Simulation summary

[DFT (PBEsol)] TaTi₂Zr₃N₆ (space group C2/m, monoclinic) (remark: without LO-TO splitting): highest-frequency Γ mode without LO–TO splitting = 569 cm⁻¹
[DFT (r2SCAN)] rock-salt cadmium oxide(001) slab, 7.1 Å thick layer: conduction band minimum below the vacuum level = 4.73 eV
[hybrid DFT (HSE06)] B4P3As (space group I-42m): mean atomic volume = 12.0 Å³ per atom
[DFT (r2SCAN)] Sn₃Ru₂Ti₃(101̄0) slab (space group P6̄2m, hexagonal), 12.6 Å thick layer: WF = 4.17 eV
[r2SCAN+D3(BJ)-ATM] ordered GaAs₀.₈Sb₀.₂ (space group I4̄, tetragonal) (remark: doubtful: it includes the strain energy of another functional's geometry): formation energy = -0.39 eV/atom
[hybrid DFT (HSE06)] Zr4NbZn3 (space group P4/mmm): electronic density of states near the Fermi level (within about 0.4 eV) = 0.682 states/eV per atom, G_VRH = 34.64 GPa, Young's modulus (Voigt–Reuss–Hill average) = 94.01 GPa, elastic stiffness constant C11 = 132.6 GPa, elastic stiffness constant C12 = 117.8 GPa, elastic stiffness constant C13 = 90.11 GPa
[r2SCAN+rVV10] anti-ThCr2Si2-type BiLa₂O₂, substitutional vanadium on the lanthanum site, site fraction 1/10: electronic density of states near the Fermi level (within about 0.4 eV) = 0.187 states/eV per atom, electron spin polarization in an energy window around E_F = 13.19 %, net μ_spin per cell = 2.025 μB, largest single-site spin moment (m_max) = 1.596 μB
[hybrid DFT (HSE06)] Sc₈GeAs₅ (space group I4̄, tetragonal), neutral Vac_As center (site 2 of 2), 28-atom supercell, referenced to the pure elements (remark: doubtful: it includes the strain energy of another functional's geometry): ΔE_f = 4.04 eV
[r2SCAN+rVV10] CaY2Ru (space group P4/mmm), (110) surface, 12.0 Å film: theoretical bandgap energy = 0.00 eV
[hybrid DFT (HSE06)] double perovskite NiMnBi₂O₆ (space group P2₁/c, monoclinic), Sn_Bi center, site fraction 1/8: substitution energy E_sub = -0.61 eV
[DFT-LDA] AlGaSe₃ (space group Cmc2₁, orthorhombic), sheet, 2 ML: conduction band minimum below the vacuum level = 4.36 eV
[DFT (PBEsol)] ErH3O3 (space group P63/m), (0001) surface, 5.2 Å film (remark: not the ground state; doubtful: the run may have ended in a false, metastable or unconverged electronic or spin state): surface energy per unit area = 0.87 J m-2
[DFT (r2SCAN)] La2FeMoCu2Al10 (space group C2) (remark: doubtful: it includes the strain energy of another functional's geometry): mixing energy relative to LaFeCuAl₅ and LaMoCuAl₅ in the Imm2 structure = -0.231 meV/atom
[r2SCAN+D4] Cd₂P₂O₇ (cadmium pyrophosphate) (space group P1̄, triclinic), neutral Vac_P center (site 1 of 2), supercell of 44 atoms: net μ_spin per cell = 1 μB, largest single-site spin moment (m_max) = 0.329 μB
[DFT (PBEsol)] PtRh₂Ir(110) slab (space group P4/mmm, tetragonal), 9.6 Å thick layer: surface energy per unit area = 2.87 J m-2
[hybrid DFT (HSE06)] Li₂RbF₃(100) slab (space group Immm, orthorhombic), 9.6 Å thick layer: theoretical lowest direct band-gap energy E_dir = 7.572 eV
[LDA (VWN)] AlB2-type yttrium diboride, In_Y center, site fraction 1/8: electronic density of states near the Fermi level (within about 0.4 eV) = 0.318 states/eV per atom
[hybrid DFT (HSE06)] GaIn₂ScN₄(010) slab (space group C2/m, monoclinic), 6.4 Å thick layer: theoretical bandgap energy = 1.01 eV
[TM] NaF3 (space group R-3m), O substituting for F (4-fold site), 1 in 24 (remark: doubtful: it includes the strain energy of another functional's geometry): substitution energy E_sub = 2.22 eV
[PET-OMat-S (machine-learned potential)] SrCuBi (space group Cmcm): mean atomic volume = 28.3 Å³ per atom
[MS0] V2W3N5 (space group Cm), neutral O interstitial, 30-atom cell: electronic density of states near the Fermi level (within about 0.4 eV) = 0.435 states/eV per atom
[hybrid DFT (HSE06)] Ni₂PdGe₄ (space group R3̄m, rhombohedral), neutral Vac_Ge center (6-fold site), 28-atom supercell, referenced to the pure elements (remark: doubtful: it includes the strain energy of another functional's geometry): ΔE_f = 1.89 eV
[DFT (r2SCAN)] PtNi4 (space group I4/m), (110) surface, 4.0 Å film: surface energy per unit area = 2.50 J m-2
[hybrid DFT (HSE06)] Al₂GeSiO₇ (space group Cc, monoclinic), neutral Ge_Si center, supercell of 44 atoms: theoretical widest band gap in the vicinity of the Fermi level = 6.177 eV, theoretical HOMO-LUMO energy gap ΔE_HL = 6.177 eV